Zr3S4 (Cmmm), +3% biaxial strain in the (100) plane
functional: GFN1-xTB (tight binding)
volume: 22.3 Å³ per atom

NiCuPt (F-43m)
functional: PBE
density of states within about 0.2 eV of the Fermi level: 1.437 states/eV per atom
mean Fermi velocity: 1.700 10⁵ m/s
spin polarisation near the Fermi level: -74.86 %
largest spin moment on one atom: 0.683 μB